First-principles data

DFT-HSE06 gives HfNbV4 (F-43m, no. 216) a formation energy of 0.01 eV per atom. DFT (LDA) predicts that Zr4TiIn (P4/mmm, no. 123) (remark: without LO-TO splitting) has a highest zone-center phonon frequency of 230 cm⁻¹. PET-OMat-S (machine-learned potential) predicts that Al4P2AsSb (P3m1, no. 156) has a bulk modulus of 66 GPa. DFT-HSE06 gives Sn2PtS5Se (P3m1, no. 156) a theoretical smallest direct gap of 2.081 eV.